Relaxed structures from a DFT study of (CH3)3CNH2 adsorbed on Mo(110) precovered with 1.7 PhEt per nm²

They can include metastable forms and reference structures, such as a clean host or a free molecule. Learned potentials proposed many of the starting structures, and made any amorphous part.

A slab (C28H41Mo100N), relaxed in rev-vdW-DF2 with the first 50 atoms held:
170
Lattice="13.6343 0 0 -4.5448 12.8545 0 0 0 25" pbc="T T F"
Mo 0 0 6
Mo 2.727 0 6
Mo 5.454 0 6
Mo 8.181 0 6
Mo 10.907 0 6
Mo -0.909 2.571 6
Mo 1.818 2.571 6
Mo 4.545 2.571 6
Mo 7.272 2.571 6
Mo 9.998 2.571 6
Mo -1.818 5.142 6
Mo 0.909 5.142 6
Mo 3.636 5.142 6
Mo 6.363 5.142 6
Mo 9.089 5.142 6
Mo -2.727 7.713 6
Mo 0 7.713 6
Mo 2.727 7.713 6
Mo 5.454 7.713 6
Mo 8.181 7.713 6
Mo -3.636 10.284 6
Mo -0.909 10.284 6
Mo 1.818 10.284 6
Mo 4.545 10.284 6
Mo 7.272 10.284 6
Mo 0.909 1.286 8.226
Mo 3.636 1.286 8.226
Mo 6.363 1.286 8.226
Mo 9.089 1.286 8.226
Mo 11.816 1.286 8.226
Mo 0 3.856 8.226
Mo 2.727 3.856 8.226
Mo 5.454 3.856 8.226
Mo 8.181 3.856 8.226
Mo 10.907 3.856 8.226
Mo -0.909 6.427 8.226
Mo 1.818 6.427 8.226
Mo 4.545 6.427 8.226
Mo 7.272 6.427 8.226
Mo 9.999 6.427 8.226
Mo -1.818 8.998 8.226
Mo 0.909 8.998 8.226
Mo 3.636 8.998 8.226
Mo 6.363 8.998 8.226
Mo 9.089 8.998 8.226
Mo -2.727 11.569 8.226
Mo 0 11.569 8.226
Mo 2.727 11.569 8.226
Mo 5.454 11.569 8.226
Mo 8.181 11.569 8.226
Mo 13.624 0.003 10.433
Mo 1.814 2.586 10.428
Mo 7.275 2.572 10.438
Mo 3.644 5.131 10.446
Mo 9.089 5.154 10.448
Mo -0.009 7.719 10.44
Mo 5.443 7.71 10.433
Mo -0.884 10.283 10.448
Mo 7.266 10.289 10.432
Mo 2.715 0.012 10.462
Mo 5.447 0.001 10.458
Mo 8.159 0.009 10.466
Mo -0.891 2.567 10.458
Mo 4.557 2.554 10.47
Mo 10.006 2.576 10.478
Mo 0.89 5.149 10.478
Mo 6.372 5.136 10.462
Mo 11.804 5.135 10.453
Mo 2.711 7.71 10.467
Mo 8.156 7.733 10.466
Mo 10.911 7.694 10.452
Mo -3.634 10.28 10.47
Mo 1.827 10.294 10.451
Mo 4.564 10.275 10.464
Mo 6.365 12.851 10.452
Mo 5.438 11.57 12.545
Mo 3.605 1.29 12.565
Mo 9.091 1.3 12.638
Mo -0.017 3.859 12.593
Mo 2.717 3.852 12.573
Mo 10.929 3.885 12.553
Mo 1.86 6.389 12.607
Mo 4.528 6.428 12.588
Mo 7.237 6.476 12.552
Mo 9.986 6.459 12.584
Mo 3.636 8.978 12.559
Mo 9.052 9.019 12.553
Mo 2.741 11.521 12.581
Mo -2.692 11.562 12.569
Mo -0.014 11.584 12.574
Mo 0.902 1.28 12.688
Mo 5.421 3.843 12.665
Mo 8.164 3.922 12.701
Mo -0.906 6.442 12.703
Mo -1.861 9.027 12.738
Mo 0.882 8.991 12.691
Mo 6.357 8.977 12.737
Mo 8.174 11.6 12.691
Mo 6.374 1.264 12.756
Mo 11.796 1.294 12.758
C 0.635 7.233 14.589
C -3.763 12.442 14.579
C 7.979 1.385 14.741
C -0.263 1.802 14.807
C 5.83 2.605 14.778
C 8.71 2.65 14.764
C 6.562 3.864 14.806
C -1.82 7.438 14.772
H -2.863 11.832 14.831
C 0.95 1.02 14.86
C 12.049 1.195 14.939
C 7.996 3.883 14.93
C -0.655 6.571 14.863
H 1.521 6.607 14.86
C 0.803 8.658 14.88
C -1.701 8.889 14.919
C -0.373 9.47 14.894
C 8.593 11.779 14.87
C 7.419 12.6 14.911
C 6.538 1.336 14.958
N 6.138 9.281 15.046
H 8.531 0.498 15.07
H 9.745 2.642 15.107
H 10.86 7.006 15.116
H 5.271 9.843 15.053
H 2.241 11.363 15.111
H 4.809 2.628 15.169
H -0.186 2.839 15.153
H 6.028 4.753 15.155
H 4.905 6.849 15.225
H 6.903 9.952 15.186
H -0.282 10.51 15.229
H 3.045 1.03 15.288
H 7.463 6.937 15.281
H 1.725 9.02 15.337
H 6.485 12.168 15.287
H 8.489 4.73 15.405
H -2.505 9.435 15.42
H 8.623 10.825 15.407
H 11.295 1.737 15.514
H 2.239 2.588 15.545
H 0.178 4.745 15.577
H 4.904 0.15 15.667
C 2.12 1.497 15.684
H -1.598 4.814 15.665
C -0.675 5.404 15.821
C 5.952 0.347 15.952
C 4.881 7.461 16.144
H 3.955 8.059 16.12
C 2.15 11.879 16.092
C 7.394 7.518 16.218
C 6.116 8.353 16.232
H 8.292 8.156 16.271
H 3.165 12.011 16.497
H 1.608 11.199 16.767
H 5.916 0.837 16.947
H 4.835 6.787 17.013
H 7.407 6.825 17.073
C 1.977 1.162 17.175
H 1.889 0.074 17.327
C -0.571 5.849 17.287
H 0.353 6.423 17.456
C 6.054 9.211 17.504
H 5.141 9.828 17.514
H 1.075 1.633 17.596
H -1.42 6.491 17.564
H 6.926 9.882 17.569
H 2.848 1.517 17.746
H -0.562 4.981 17.965
H 6.045 8.576 18.402

A slab (C28H41Mo100N), relaxed in rev-vdW-DF2 with the first 50 atoms held:
170
Lattice="13.6343 0 0 -4.5448 12.8545 0 0 0 25" pbc="T T F"
Mo 0 0 6
Mo 2.727 0 6
Mo 5.454 0 6
Mo 8.181 0 6
Mo 10.907 0 6
Mo -0.909 2.571 6
Mo 1.818 2.571 6
Mo 4.545 2.571 6
Mo 7.272 2.571 6
Mo 9.998 2.571 6
Mo -1.818 5.142 6
Mo 0.909 5.142 6
Mo 3.636 5.142 6
Mo 6.363 5.142 6
Mo 9.089 5.142 6
Mo -2.727 7.713 6
Mo 0 7.713 6
Mo 2.727 7.713 6
Mo 5.454 7.713 6
Mo 8.181 7.713 6
Mo -3.636 10.284 6
Mo -0.909 10.284 6
Mo 1.818 10.284 6
Mo 4.545 10.284 6
Mo 7.272 10.284 6
Mo 0.909 1.286 8.226
Mo 3.636 1.286 8.226
Mo 6.363 1.286 8.226
Mo 9.089 1.286 8.226
Mo 11.816 1.286 8.226
Mo 0 3.856 8.226
Mo 2.727 3.856 8.226
Mo 5.454 3.856 8.226
Mo 8.181 3.856 8.226
Mo 10.907 3.856 8.226
Mo -0.909 6.427 8.226
Mo 1.818 6.427 8.226
Mo 4.545 6.427 8.226
Mo 7.272 6.427 8.226
Mo 9.999 6.427 8.226
Mo -1.818 8.998 8.226
Mo 0.909 8.998 8.226
Mo 3.636 8.998 8.226
Mo 6.363 8.998 8.226
Mo 9.089 8.998 8.226
Mo -2.727 11.569 8.226
Mo 0 11.569 8.226
Mo 2.727 11.569 8.226
Mo 5.454 11.569 8.226
Mo 8.181 11.569 8.226
Mo 8.172 0.002 10.428
Mo 1.823 2.562 10.438
Mo 9.998 2.572 10.438
Mo -1.82 5.152 10.43
Mo 3.649 5.153 10.438
Mo -0.006 7.706 10.442
Mo 5.448 7.698 10.438
Mo 1.821 10.29 10.444
Mo 7.282 10.283 10.44
Mo -4.536 12.848 10.432
Mo 5.436 0.019 10.476
Mo -0.904 2.565 10.474
Mo 4.537 2.594 10.461
Mo 7.284 2.556 10.455
Mo 0.916 5.132 10.463
Mo 6.392 5.122 10.49
Mo 9.109 5.136 10.456
Mo 2.704 7.729 10.471
Mo 8.155 7.714 10.461
Mo 10.88 7.723 10.473
Mo -3.641 10.302 10.465
Mo -0.884 10.265 10.456
Mo 4.557 10.281 10.464
Mo -1.836 12.853 10.464
Mo 6.371 12.853 10.473
Mo 6.374 1.287 12.575
Mo 11.847 1.268 12.566
Mo -0.021 3.905 12.577
Mo 5.442 3.858 12.589
Mo -0.895 6.415 12.583
Mo 1.804 6.441 12.565
Mo 4.522 6.444 12.563
Mo 7.263 6.439 12.589
Mo 9.994 6.415 12.572
Mo -1.779 8.974 12.563
Mo 3.622 9.015 12.565
Mo -2.688 11.544 12.566
Mo 0.047 11.54 12.572
Mo 2.744 11.564 12.585
Mo 5.398 11.578 12.58
Mo 0.931 1.296 12.687
Mo 3.662 1.253 12.748
Mo 9.097 1.297 12.694
Mo 10.905 3.847 12.695
Mo 2.727 3.859 12.691
Mo 6.363 9 12.693
Mo 8.179 11.546 12.686
Mo 8.163 3.869 12.772
Mo 0.879 9.008 12.782
Mo 9.13 8.986 12.754
C 10.696 2.102 14.644
C 1.182 3.119 14.59
C 6.545 10.713 14.588
C 8.234 2.314 14.825
C 3.627 2.91 14.806
C 9.663 4.348 14.813
C 7.55 8.477 14.819
H 5.657 11.334 14.849
C 2.191 0.877 14.907
C 3.514 1.461 14.932
C 9.4 1.472 14.877
H 11.576 1.483 14.903
C 1.011 1.688 14.874
C 10.85 3.534 14.877
H 0.303 3.749 14.854
C 2.471 3.776 14.865
C 8.312 3.778 14.936
C 8.881 9.063 14.938
C 6.351 9.281 14.869
C 8.993 10.505 14.909
C 7.837 11.35 14.873
H 4.577 3.345 15.145
N 1.184 8.973 15.105
H 7.289 1.87 15.169
H 9.761 5.39 15.153
H 7.454 7.438 15.16
H 1.78 8.137 15.201
H 1.829 9.774 15.175
H -1.31 7.871 15.274
H 4.263 9.331 15.339
H -1.1 10.416 15.292
H -3.698 10.929 15.267
H -2.44 12.702 15.267
H 9.339 0.504 15.377
H 4.324 0.905 15.41
H 0.111 1.34 15.385
H 11.74 3.921 15.377
H 1.739 5.728 15.353
H 9.672 8.485 15.422
H 7.867 12.315 15.382
H 3.486 5.524 15.577
H 5.027 7.75 15.577
H 6.326 4.096 15.689
C 2.513 5.02 15.721
H 7.324 5.542 15.664
C 5.182 8.835 15.716
C 7.348 4.461 15.886
H -0.173 6.878 16.221
C -0.718 7.837 16.207
C -0.523 10.343 16.231
C 0.242 9.023 16.28
H 0.167 11.204 16.268
H -1.406 7.855 17.066
H -1.213 10.415 17.086
C 2.283 4.719 17.209
C 5.371 9.16 17.205
C 7.708 4.239 17.36
H 1.297 4.256 17.371
H 5.492 10.243 17.36
H 7.705 3.166 17.608
H 3.047 4.022 17.587
H 8.714 4.629 17.582
H 1.66 8.008 17.598
H 6.27 8.663 17.601
C 1.083 8.946 17.563
H 1.789 9.79 17.619
H 2.332 5.637 17.816
H 4.506 8.824 17.798
H 6.991 4.745 18.023
H 0.438 8.981 18.454

A slab (C28H41Mo100N), relaxed in rev-vdW-DF2 with the first 50 atoms held:
170
Lattice="13.6343 0 0 -4.5448 12.8545 0 0 0 25" pbc="T T F"
Mo 0 0 6
Mo 2.727 0 6
Mo 5.454 0 6
Mo 8.181 0 6
Mo 10.907 0 6
Mo -0.909 2.571 6
Mo 1.818 2.571 6
Mo 4.545 2.571 6
Mo 7.272 2.571 6
Mo 9.998 2.571 6
Mo -1.818 5.142 6
Mo 0.909 5.142 6
Mo 3.636 5.142 6
Mo 6.363 5.142 6
Mo 9.089 5.142 6
Mo -2.727 7.713 6
Mo 0 7.713 6
Mo 2.727 7.713 6
Mo 5.454 7.713 6
Mo 8.181 7.713 6
Mo -3.636 10.284 6
Mo -0.909 10.284 6
Mo 1.818 10.284 6
Mo 4.545 10.284 6
Mo 7.272 10.284 6
Mo 0.909 1.286 8.226
Mo 3.636 1.286 8.226
Mo 6.363 1.286 8.226
Mo 9.089 1.286 8.226
Mo 11.816 1.286 8.226
Mo 0 3.856 8.226
Mo 2.727 3.856 8.226
Mo 5.454 3.856 8.226
Mo 8.181 3.856 8.226
Mo 10.907 3.856 8.226
Mo -0.909 6.427 8.226
Mo 1.818 6.427 8.226
Mo 4.545 6.427 8.226
Mo 7.272 6.427 8.226
Mo 9.999 6.427 8.226
Mo -1.818 8.998 8.226
Mo 0.909 8.998 8.226
Mo 3.636 8.998 8.226
Mo 6.363 8.998 8.226
Mo 9.089 8.998 8.226
Mo -2.727 11.569 8.226
Mo 0 11.569 8.226
Mo 2.727 11.569 8.226
Mo 5.454 11.569 8.226
Mo 8.181 11.569 8.226
Mo 13.623 0.003 10.433
Mo 1.813 2.586 10.428
Mo 7.275 2.57 10.437
Mo 3.643 5.133 10.446
Mo -0.009 7.718 10.442
Mo 5.443 7.71 10.434
Mo 7.266 10.289 10.432
Mo 2.715 0.012 10.462
Mo 5.446 0 10.453
Mo 8.162 0.007 10.461
Mo -0.891 2.567 10.458
Mo 4.555 2.557 10.468
Mo 10.007 2.577 10.479
Mo 0.889 5.149 10.479
Mo 6.374 5.135 10.465
Mo 11.805 5.136 10.454
Mo 9.089 5.152 10.45
Mo 2.71 7.71 10.466
Mo 8.157 7.733 10.466
Mo 10.911 7.694 10.451
Mo -3.634 10.28 10.47
Mo -0.883 10.283 10.451
Mo 1.828 10.294 10.451
Mo 4.566 10.274 10.464
Mo 6.365 12.852 10.453
Mo 3.605 1.294 12.562
Mo 9.09 1.299 12.639
Mo -0.018 3.862 12.594
Mo 2.718 3.854 12.573
Mo 10.929 3.886 12.553
Mo 1.863 6.394 12.607
Mo 4.529 6.431 12.588
Mo 7.239 6.474 12.553
Mo 9.985 6.454 12.584
Mo 3.638 8.984 12.564
Mo 9.056 9.019 12.552
Mo 2.745 11.522 12.567
Mo -2.69 11.566 12.568
Mo -0.011 11.581 12.575
Mo 5.439 11.566 12.551
Mo 0.903 1.281 12.69
Mo 6.366 1.262 12.731
Mo 5.423 3.851 12.661
Mo 8.163 3.909 12.715
Mo -0.906 6.445 12.704
Mo -1.864 9.024 12.739
Mo 0.885 8.992 12.692
Mo 6.359 8.975 12.737
Mo 8.174 11.6 12.689
Mo 11.797 1.295 12.76
C 0.652 7.255 14.593
C -3.756 12.45 14.58
C 7.935 1.324 14.741
C -0.266 1.806 14.803
C 5.807 2.577 14.794
C 8.684 2.577 14.763
C 6.552 3.827 14.809
C -1.804 7.452 14.784
H -2.854 11.843 14.833
C 0.951 1.028 14.861
C 12.049 1.193 14.94
C 6.494 1.303 14.934
C 7.988 3.825 14.934
C -0.637 6.589 14.865
H 1.54 6.633 14.861
C 0.813 8.68 14.886
C -1.69 8.903 14.923
C -0.364 9.489 14.897
C 8.602 11.781 14.869
C 7.425 12.598 14.912
N 6.176 9.254 15.049
H 8.456 0.423 15.089
H 9.714 2.553 15.116
H -0.193 2.843 15.149
H 10.879 7.016 15.13
H 5.314 9.823 15.072
H 4.778 2.612 15.165
H 6.03 4.722 15.161
H 4.897 6.843 15.232
H 7.451 6.867 15.248
H 6.949 9.916 15.187
H -0.274 10.53 15.23
H 3.041 1.045 15.315
H 1.738 9.055 15.327
H 6.493 12.162 15.289
H 8.49 4.653 15.435
H -2.496 9.448 15.42
H 8.636 10.828 15.406
H 11.296 1.734 15.517
H 4.847 0.08 15.576
H 2.227 2.601 15.559
H 0.201 4.759 15.567
H 1.869 12.119 15.577
C 2.11 1.51 15.698
H -1.574 4.829 15.668
C 5.914 0.223 15.821
C -0.65 5.418 15.82
H 3.988 8.069 16.148
C 4.901 7.451 16.155
C 7.414 7.452 16.184
H 8.328 8.069 16.216
C 6.157 8.315 16.227
H 4.854 6.773 17.021
H 7.431 6.759 17.04
C 1.946 1.176 17.187
H 1.871 0.088 17.34
C 6.076 0.536 17.314
C -0.536 5.857 17.287
H 0.39 6.43 17.452
C 6.138 9.162 17.508
H 5.242 9.803 17.54
H 7.139 0.649 17.578
H 5.565 1.476 17.575
H 1.03 1.635 17.591
H -1.383 6.5 17.572
H 7.029 9.81 17.564
H 2.802 1.544 17.773
H 1.106 12.588 17.936
H -0.524 4.987 17.961
H 6.13 8.519 18.401

A slab (C28H41Mo100N), relaxed in rev-vdW-DF2 with the first 50 atoms held:
170
Lattice="13.6343 0 0 -4.5448 12.8545 0 0 0 25" pbc="T T F"
Mo 0 0 6
Mo 2.727 0 6
Mo 5.454 0 6
Mo 8.181 0 6
Mo 10.907 0 6
Mo -0.909 2.571 6
Mo 1.818 2.571 6
Mo 4.545 2.571 6
Mo 7.272 2.571 6
Mo 9.998 2.571 6
Mo -1.818 5.142 6
Mo 0.909 5.142 6
Mo 3.636 5.142 6
Mo 6.363 5.142 6
Mo 9.089 5.142 6
Mo -2.727 7.713 6
Mo 0 7.713 6
Mo 2.727 7.713 6
Mo 5.454 7.713 6
Mo 8.181 7.713 6
Mo -3.636 10.284 6
Mo -0.909 10.284 6
Mo 1.818 10.284 6
Mo 4.545 10.284 6
Mo 7.272 10.284 6
Mo 0.909 1.286 8.226
Mo 3.636 1.286 8.226
Mo 6.363 1.286 8.226
Mo 9.089 1.286 8.226
Mo 11.816 1.286 8.226
Mo 0 3.856 8.226
Mo 2.727 3.856 8.226
Mo 5.454 3.856 8.226
Mo 8.181 3.856 8.226
Mo 10.907 3.856 8.226
Mo -0.909 6.427 8.226
Mo 1.818 6.427 8.226
Mo 4.545 6.427 8.226
Mo 7.272 6.427 8.226
Mo 9.999 6.427 8.226
Mo -1.818 8.998 8.226
Mo 0.909 8.998 8.226
Mo 3.636 8.998 8.226
Mo 6.363 8.998 8.226
Mo 9.089 8.998 8.226
Mo -2.727 11.569 8.226
Mo 0 11.569 8.226
Mo 2.727 11.569 8.226
Mo 5.454 11.569 8.226
Mo 8.181 11.569 8.226
Mo 2.725 0.006 10.444
Mo 10.914 0.014 10.437
Mo -0.904 2.555 10.447
Mo 4.541 2.57 10.443
Mo -1.805 5.122 10.447
Mo 0.902 5.137 10.432
Mo 9.089 5.147 10.448
Mo 0.027 7.71 10.444
Mo 2.725 7.715 10.433
Mo -3.634 10.283 10.438
Mo 4.547 10.285 10.438
Mo 5.441 0.014 10.455
Mo 1.818 2.571 10.482
Mo 7.272 2.562 10.457
Mo 9.982 2.587 10.478
Mo 6.382 5.123 10.458
Mo 3.632 5.154 10.472
Mo -2.705 7.699 10.46
Mo 5.431 7.712 10.456
Mo 8.165 7.734 10.462
Mo -0.925 10.294 10.455
Mo 1.814 10.28 10.466
Mo 7.261 10.308 10.458
Mo -4.534 12.839 10.48
Mo 3.647 12.843 10.456
Mo 6.402 1.284 12.561
Mo 9.092 1.286 12.574
Mo 11.798 1.284 12.574
Mo 2.78 3.883 12.576
Mo 5.47 3.865 12.579
Mo 10.905 3.888 12.566
Mo 4.603 6.425 12.575
Mo 7.311 6.418 12.578
Mo 9.977 6.432 12.574
Mo -1.852 8.974 12.553
Mo 0.86 8.991 12.575
Mo 9.094 8.989 12.573
Mo 8.149 11.546 12.563
Mo 2.685 11.585 12.586
Mo 0.891 1.28 12.655
Mo 3.652 1.301 12.722
Mo -0.008 3.88 12.693
Mo -0.932 6.446 12.734
Mo 1.805 6.422 12.663
Mo 3.646 8.997 12.66
Mo 6.383 8.984 12.745
Mo 0.004 11.542 12.652
Mo -2.738 11.557 12.74
Mo 5.444 11.554 12.69
Mo 8.166 3.855 12.754
C 1.618 4.775 14.636
C 3.808 10.688 14.628
C 0.568 7.013 14.733
C 1.327 0.134 14.761
C 2.205 1.301 14.778
C -0.85 4.978 14.822
C 1.764 6.21 14.845
C 4.856 8.446 14.767
C 3.661 9.252 14.841
C 6.267 10.488 14.841
C -1.25 11.495 14.771
C -0.372 12.658 14.797
C 3.626 1.126 14.938
C 0.318 4.14 14.864
H 2.514 4.182 14.914
C -0.781 6.438 14.893
C 6.2 9.024 14.913
H 2.917 11.301 14.886
C 5.097 11.322 14.871
C -2.685 11.65 14.945
H 0.305 0.278 15.131
N 8.388 3.937 15.084
H 4.772 7.396 15.09
H 0.648 8.069 15.05
H -0.832 10.551 15.135
H 0.656 12.514 15.144
H 1.798 2.226 15.178
H 9.323 3.509 15.168
H 5.661 3.675 15.166
H 11.845 4.534 15.181
H 8.543 4.951 15.179
H 7.201 10.936 15.199
H 7.101 1.569 15.253
H 2.65 6.603 15.347
H 2.766 8.862 15.329
H 5.146 12.302 15.35
H 4.208 1.898 15.441
H 0.241 3.192 15.4
H 7.176 7.217 15.514
H -1.747 8.235 15.523
H 10.842 6.818 15.553
H 8.22 8.629 15.552
H -3.212 9.661 15.559
H 9.128 10.844 15.703
C -1.765 7.161 15.786
C 7.196 8.29 15.79
C -3.424 10.701 15.857
C 6.139 4.036 16.097
H 6.155 5.136 16.057
C 7.509 1.933 16.214
C 7.545 3.459 16.235
H 8.521 1.508 16.324
H 5.515 3.725 16.949
H 6.883 1.553 17.035
C -1.468 6.984 17.281
C 6.915 8.46 17.288
C -3.082 10.909 17.338
C 8.19 3.957 17.538
H -0.46 7.35 17.529
H 5.91 8.09 17.547
H -2.012 10.726 17.525
H 9.217 3.57 17.638
H 8.231 5.058 17.557
H -1.516 5.922 17.568
H 6.965 9.521 17.58
H -3.306 11.94 17.653
H -2.193 7.538 17.897
H 7.649 7.907 17.896
H 9.973 10.223 17.975
H 7.612 3.622 18.412

A slab (C24H30Mo100), relaxed in rev-vdW-DF2 with the first 50 atoms held:
154
Lattice="13.6343 0 0 -4.5448 12.8545 0 0 0 25" pbc="T T F"
Mo 0 0 6
Mo 2.727 0 6
Mo 5.454 0 6
Mo 8.181 0 6
Mo 10.907 0 6
Mo -0.909 2.571 6
Mo 1.818 2.571 6
Mo 4.545 2.571 6
Mo 7.272 2.571 6
Mo 9.998 2.571 6
Mo -1.818 5.142 6
Mo 0.909 5.142 6
Mo 3.636 5.142 6
Mo 6.363 5.142 6
Mo 9.089 5.142 6
Mo -2.727 7.713 6
Mo 0 7.713 6
Mo 2.727 7.713 6
Mo 5.454 7.713 6
Mo 8.181 7.713 6
Mo -3.636 10.284 6
Mo -0.909 10.284 6
Mo 1.818 10.284 6
Mo 4.545 10.284 6
Mo 7.272 10.284 6
Mo 0.909 1.286 8.226
Mo 3.636 1.286 8.226
Mo 6.363 1.286 8.226
Mo 9.089 1.286 8.226
Mo 11.816 1.286 8.226
Mo 0 3.856 8.226
Mo 2.727 3.856 8.226
Mo 5.454 3.856 8.226
Mo 8.181 3.856 8.226
Mo 10.907 3.856 8.226
Mo -0.909 6.427 8.226
Mo 1.818 6.427 8.226
Mo 4.545 6.427 8.226
Mo 7.272 6.427 8.226
Mo 9.999 6.427 8.226
Mo -1.818 8.998 8.226
Mo 0.909 8.998 8.226
Mo 3.636 8.998 8.226
Mo 6.363 8.998 8.226
Mo 9.089 8.998 8.226
Mo -2.727 11.569 8.226
Mo 0 11.569 8.226
Mo 2.727 11.569 8.226
Mo 5.454 11.569 8.226
Mo 8.181 11.569 8.226
Mo 8.173 0.004 10.428
Mo 1.821 2.563 10.437
Mo 9.998 2.571 10.438
Mo 11.81 5.148 10.428
Mo 3.648 5.152 10.44
Mo -0.005 7.705 10.445
Mo 5.448 7.699 10.44
Mo 1.823 10.291 10.445
Mo 7.28 10.284 10.438
Mo -4.536 12.848 10.43
Mo 5.438 0.019 10.476
Mo -0.904 2.565 10.471
Mo 4.537 2.591 10.46
Mo 7.284 2.554 10.455
Mo 0.916 5.135 10.463
Mo 6.392 5.121 10.489
Mo 9.109 5.135 10.455
Mo 2.72 7.718 10.465
Mo 8.159 7.713 10.46
Mo 10.884 7.722 10.476
Mo -3.638 10.3 10.468
Mo -0.898 10.276 10.454
Mo 4.553 10.28 10.463
Mo -1.834 12.852 10.469
Mo 6.37 12.852 10.471
Mo 6.376 1.284 12.576
Mo 11.847 1.265 12.565
Mo -0.023 3.913 12.576
Mo 5.444 3.857 12.585
Mo -0.889 6.427 12.587
Mo 4.526 6.441 12.562
Mo 7.268 6.436 12.585
Mo 10.004 6.416 12.576
Mo 1.805 6.454 12.591
Mo -1.774 8.978 12.585
Mo 0.908 8.999 12.624
Mo 3.606 9.001 12.591
Mo -2.689 11.542 12.578
Mo 0.034 11.534 12.585
Mo 2.734 11.551 12.588
Mo 5.393 11.572 12.577
Mo 0.931 1.295 12.68
Mo 3.661 1.254 12.747
Mo 9.098 1.295 12.689
Mo 10.902 3.845 12.69
Mo 2.724 3.857 12.682
Mo 6.362 9.001 12.683
Mo 9.128 8.986 12.747
Mo 8.18 11.547 12.678
Mo 8.164 3.867 12.771
C 10.69 2.089 14.64
C 1.186 3.142 14.586
C 6.519 10.686 14.588
C 8.229 2.302 14.819
C 3.626 2.927 14.808
H 0.308 3.775 14.85
C 9.66 4.335 14.816
C 7.542 8.46 14.808
C 2.188 0.898 14.91
C 3.512 1.479 14.931
C 9.395 1.46 14.872
H 11.57 1.47 14.901
C 1.011 1.71 14.867
C 10.846 3.521 14.873
C 2.475 3.795 14.86
C 8.309 3.766 14.935
C 8.868 9.055 14.931
C 6.337 9.252 14.862
C 8.97 10.498 14.909
H 5.627 11.299 14.852
C 7.808 11.332 14.865
H 4.578 3.362 15.142
H 7.454 7.418 15.142
H 7.284 1.858 15.164
H 9.76 5.375 15.161
H 1.762 5.782 15.291
H 4.228 9.257 15.296
H -3.725 10.925 15.272
H -2.444 12.724 15.272
H 9.332 0.491 15.372
H 4.32 0.921 15.409
H 0.11 1.366 15.378
H 11.736 3.908 15.371
H 9.666 8.482 15.409
H 7.829 12.297 15.376
H 3.504 5.556 15.517
H 5.023 7.69 15.513
H 6.321 4.084 15.682
C 2.524 5.069 15.673
H 7.321 5.527 15.671
C 5.155 8.775 15.674
C 7.343 4.445 15.886
C 2.29 4.824 17.17
C 5.311 9.07 17.172
H 1.305 4.365 17.346
C 7.696 4.21 17.359
H 5.413 10.151 17.354
H 7.685 3.136 17.6
H 3.056 4.145 17.578
H 8.701 4.593 17.59
H 6.208 8.575 17.576
H 2.331 5.768 17.734
H 4.437 8.711 17.736
H 6.978 4.715 18.023
